DFT results

At the r2SCAN+rVV10 level, tetragonal Mg5TeSe2S2 (I-4m2) shows a theoretical density of 3.03 g/cm³, an energy relative to the most stable decomposition products of 59 meV per atom and an E_coh per atom of 3.73 eV atom⁻¹. At the r²SCAN level, NiNb2O6 (Pbcn) shows a theoretical density of 5.65 g/cm³, an energy relative to the most stable decomposition products of -39 meV per atom and an E_coh per atom of 6.39 eV atom⁻¹. According to r²SCAN, hexagonal Hg3In2O6 (P6_3/mcm) has a theoretical density of 8.06 g/cm³, an energy relative to the most stable decomposition products of 106 meV per atom and an E_coh per atom of 3.07 eV atom⁻¹. At the GGA-PBEsol level, tetragonal MgPt4Sn (I4/mmm) shows a theoretical density of 14.54 g/cm³, an energy relative to the most stable decomposition products of 155 meV per atom and a density of states at the Fermi energy of 0.54 per eV per atom. According to GGA-PBEsol, Bi2CuHf4S11Cl (P21/m) has a theoretical density of 6.08 g/cm³ and an energy relative to the most stable decomposition products of 48 meV per atom. According to r²SCAN, trigonal Lu17Ga18HfO53N (P3m1) has a theoretical density of 8.20 g/cm³, an energy relative to the most stable decomposition products of 26 meV per atom and an E_coh per atom of 6.09 eV atom⁻¹. According to r²SCAN, monoclinic LiSrLa3ZnSb2O12 (Pc) has a theoretical density of 6.56 g/cm³, an energy relative to the most stable decomposition products of 2 meV per atom and an E_coh per atom of 5.50 eV atom⁻¹. According to r²SCAN, rhombohedral LiMgTiTaO6 (R3) has a theoretical density of 5.68 g/cm³, an energy relative to the most stable decomposition products of 23 meV per atom and an E_coh per atom of 6.37 eV atom⁻¹. According to r²SCAN, cubic Cs2HgRu(CN)6 (Fm-3m) has a theoretical density of 3.54 g/cm³, an energy relative to the most stable decomposition products of 135 meV per atom and an E_coh per atom of 5.21 eV atom⁻¹. According to r2SCAN+rVV10, MgGa2Te2Se2 (C2) has a theoretical density of 4.80 g/cm³, an energy relative to the most stable decomposition products of 36 meV per atom and an E_coh per atom of 3.35 eV atom⁻¹. According to HSEsol, KCu15InGa8Al7Te32 (P1) has a theoretical density of 5.64 g/cm³ and an energy relative to the most stable decomposition products of 44 meV per atom. According to r²SCAN, tetragonal Ca2LaMg2Si2O8(AsO4) (I4_1/acd) has a theoretical density of 4.20 g/cm³, an energy relative to the most stable decomposition products of 32 meV per atom and an E_coh per atom of 5.89 eV atom⁻¹.